{"formula": "tetragonal Fe4Ni(110)", "sg": "I4/m", "xc": "r2SCAN meta-GGA", "surface energy γ [J m-2]": 2.6}
{"formula": "orthorhombic O5TiY2", "sg": "Pnma", "xc": "HSE06 hybrid DFT", "mean atomic volume [Å³/atom]": 13}
{"formula": "orthorhombic I2OSr2", "sg": "Ibam", "xc": "r2SCAN meta-GGA", "ΔH_f [eV atom⁻¹]": -2.4}
{"formula": "Cu(IO3)2", "sg": "P21", "xc": "r2SCAN+U+rVV10", "B_0 [GPa]": 43}
{"formula": "Zn3MnS4", "sg": "P3m1", "xc": "HSE06 hybrid DFT", "theoretical bandgap [eV]": 3.4}
{"formula": "popovite (As2Cu5O10)", "xc": "HSE06 hybrid DFT", "theoretical bandgap [eV]": 3.1}
{"formula": "tetragonal IrZr2(111)", "sg": "I4/mcm", "xc": "r2SCAN meta-GGA", "surface energy γ [J m-2]": 2.1}
{"formula": "Sc4TiNi5", "sg": "Cmmm", "xc": "r2SCAN meta-GGA", "ΔH_f [eV atom⁻¹]": -0.4}
{"formula": "orthorhombic BiBrO2Ra(130)", "sg": "Cmcm", "xc": "r2SCAN+rVV10", "surface energy γ [J m-2]": 0.5}
{"formula": "tetragonal Co4FeGa2V", "sg": "P4/mmm", "xc": "r2SCAN meta-GGA", "mean atomic volume [Å³/atom]": 12}
{"formula": "Cu2MnI4", "sg": "I-42m", "xc": "HSE06 hybrid DFT", "theoretical bandgap [eV]": 3.3}
{"formula": "Mn3Co", "sg": "Cmcm", "case": "(010) surface", "xc": "r2SCAN meta-GGA", "workfunction [eV]": 4.7}
{"formula": "Mn2Ti Laves phase(21-30)", "xc": "r2SCAN meta-GGA", "surface energy γ [J m-2]": 2.2}
{"formula": "MnP-type FeP", "sg": "Pnma", "xc": "r2SCAN meta-GGA", "relative gain in the moments on expanding the lattice by 1% in volume [%]": 3.67}
{"formula": "cubic AsCa3Cl3", "sg": "Pm-3m", "xc": "AFQMC on cohesion (with the RPA's size correction)", "E_coh (AFQMC) [eV atom⁻¹]": 4.071, "relative correlation contribution to the cohesive energy [%]": 26}
{"formula": "rhombohedral BaC2O6Rb2", "sg": "R-3m", "xc": "HSE06 hybrid DFT", "theoretical minimum vertical gap between the valence and conduction bands [eV]": 5.35}
{"formula": "Tc2FeGa3", "sg": "P4/mmm", "case": "(110) surface", "xc": "r2SCAN meta-GGA", "surface energy γ [J m-2]": 1.0}
{"formula": "orthorhombic BiCaPd(210)", "sg": "Pnma", "xc": "r2SCAN meta-GGA", "surface energy γ [J m-2]": 0.7}
{"formula": "cubic Be3Co", "sg": "Fm-3m", "case": "double counting: fixed, bands: r2scan, kelvin: 600", "xc": "r2SCAN+DMFT at 600 K with a fixed double counting, paramagnetic", "DMFT bandgap E_g in the PM phase [eV]": 0.0, "DFT+DMFT mass enhancement factor": 1.25, "DMFT Sommerfeld coefficient C_el/T per formula unit [mJ/(mol K²)]": 4.6, "largest long-time local moment (z component, paramagnetic DMFT) [Bohr magnetons]": 0.11, "largest instantaneous local magnetic moment along one axis from DMFT [Bohr magnetons]": 1.19}
{"formula": "hexagonal Co3ErFe2", "sg": "P6/mmm", "xc": "r2SCAN meta-GGA", "remark": "4f moments left out", "magnetic moment [μB per atom]": 1.6}
{"formula": "tetragonal CdGeLi2Se4", "sg": "I-4", "xc": "r2SCAN meta-GGA", "mean atomic volume [Å³/atom]": 25}
{"formula": "orthorhombic Ca3Hf2O7", "sg": "Cmcm", "xc": "G0W0 from r2SCAN (with r2SCAN's spin-orbit coupling added)", "theoretical min. direct gap (G0W0, incl. SOC) [eV]": 6.23, "theoretical ΔE_g (direct minus fundamental, SOC-corrected G0W0) [eV]": 0.00}
{"formula": "LiV2O5", "sg": "Pmn21", "xc": "PBEsol+DMFT at 600 K, paramagnetic", "largest instantaneous local magnetic moment along one axis from DMFT [Bohr magnetons]": 1.62, "largest long-time local moment (z component, paramagnetic DMFT) [Bohr magnetons]": 0.96, "paramagnetic DFT+DMFT gap [eV]": 0.79}
{"formula": "monoclinic Lu2Mo4O15(011)", "sg": "P2_1/c", "xc": "r2SCAN meta-GGA", "surface energy γ [J m-2]": 0.5}
{"formula": "tetragonal ordered HgSn0.5Si0.5P2", "sg": "I-4", "xc": "r2SCAN meta-GGA", "ρ_calc [g/cm^3]": 6.00, "signed distance to the hull of all other phases (positive above) [meV per atom]": 16, "cohesive energy of the solid [eV atom⁻¹]": 2.86}
{"formula": "hexagonal Ga3Hf3Ti2", "sg": "P6_3/mcm", "xc": "r2SCAN meta-GGA", "mean atomic volume [Å³/atom]": 18}
{"formula": "triclinic MgO10V4", "sg": "P-1", "xc": "r2SCAN+U", "B_0 [GPa]": 74}
{"formula": "orthorhombic S3SnSr", "sg": "Pnma", "xc": "r2SCAN+rVV10", "theoretical bandgap [eV]": 1.1}
{"formula": "tetragonal IrLa2Mn3Si4(102)", "sg": "P-4m2", "xc": "r2SCAN meta-GGA", "surface energy γ [J m-2]": 1.4}
{"formula": "tetragonal Al5Co2Ta", "sg": "I4/mmm", "xc": "the RPA on formation and cohesion (on r2SCAN's orbitals)", "atomisation energy per atom within the random phase approximation (RPA) [eV atom⁻¹]": 4.50}
{"formula": "SnVO2", "sg": "C2/m", "xc": "r2SCAN meta-GGA", "mean atomic volume [Å³/atom]": 14}
{"formula": "IrB", "sg": "P-6m2", "xc": "r2SCAN meta-GGA", "ρ_calc [g/cm^3]": 15.67, "signed distance to the hull of all other phases (positive above) [meV per atom]": 46, "cohesive energy of the solid [eV atom⁻¹]": 6.87, "DOS at the Fermi level [per eV per atom]": 0.41}